InGaZnO4 with an amorphous structure, Ga atom (bonded to 4 O; 3.66 Å from the defect) at an O vacancy (charge 0; the missing O was bonded to 2 In and 1 Ga; nearest metals In at 1.4 Å, Ga at 1.7 Å, In at 2.2 Å, Ga at 3.7 Å and Ga at 3.7 Å) by r2SCAN (remark: such values missed their lab check; a learned potential made the glass) -> quadrupole coupling C_Q of ⁷¹Ga 10.2 MHz, field-gradient asymmetry η 0.41
gallium antimonide (GaSb) (#216), (110) cleavage, interlayer spacing 2.17 Å at the cut, mixed Ga/Sb termination on both faces by r2SCAN (remark: not checked against measurements) -> relaxed work of separation (both faces together, in the 1×1 cell) 1.124 J/m², rigid work of separation (both faces together, unrelaxed) 1.974 J/m², peak traction (in rigid separation) 12.4 GPa, opening at the peak traction 0.6 Å, rigid work of separation per broken bond 1.64 eV
an O vacancy with added Cl near the interface of amorphous HfO2 on amorphous InGa3Zn2O8, 0.2 Å into the amorphous HfO2 from interface 1 by r2SCAN (remark: one site in one model; includes a wider rearrangement of the stack; a lower structure may be missing; not checked against measurements) -> binding energy (positive if bound) relative to a free Cl atom (Fermi level at the VBM of amorphous InGa3Zn2O8) 0.53 eV, binding energy (positive if bound) relative to a free Cl atom (Fermi level at mid-gap of amorphous InGa3Zn2O8) 1.38 eV, binding energy (positive if bound) relative to a free Cl atom (Fermi level at the CBM of amorphous InGa3Zn2O8) 2.24 eV
bare W(110), tetrakis(dimethylamido)hafnium adsorbed on a full inhibitor layer of butylphosphonic acid (bound by BuPO3H2 → PC4H10O3* + ½ H2; 5.4 per nm²), 1.48 nm² cell by rev-vdW-DF2//r2SCAN+rVV10 (remark: not checked against measurements) -> molecular adsorption energy (negative if bound) -0.64 eV
reaction SiH2F2(g) → SiH2F(g) + F(g) by CCSD(T)//ωB97X-D3(BJ) (remark: not checked against measurements) -> bond dissociation energy at 0 K 6.86 eV
Ir(111), with a quarter layer of O in fcc hollows (2×2), C atom (bonded to 2 H and 2 C; 2.5 Å above the adsorbate-free surface's top heavy atom) of intact adsorbed Ru(EtCp)2, coverage 0.98 per nm² by r2SCAN ΔSCF on r2SCAN+rVV10 geometries (remark: its lab check passed, but had no case like this; partly dissociated, with a bond stretched by over 18%; the hole is probably overscreened in this small cell) -> core-level C 1s binding energy (from the Fermi level, calibrated to one measured line) 284.73 eV
monoclinic (P21/c) HfO2 with Ta on 6.25% of the cation sites and N on 3.12% of the anion sites, stress-free, one quasi-random Hf30Ta2O62N2 cell by HSE06 on r2SCAN+rVV10 geometries (remark: not checked against measurements) -> calculated band gap (counting any defect levels) 5.0 eV
isolated slab with 7 metal-atom layers built from bulk P42/nmc HfO2 in the (100) orientation, Miller indices referred to a 3.6 × 3.6 × 5.2 Å cell, clean surface by r2SCAN on r2SCAN+rVV10 geometries (remark: not checked against measurements) -> surface energy (mean of both faces) 1.6 J/m², energy relative to the bulk monoclinic (P21/c) phase 666.5 meV per cation, energy of the crystal that it was cut from relative to the bulk monoclinic (P21/c) phase 147.5 meV per cation, magnitude of the difference between its faces' vacuum levels 0.00 eV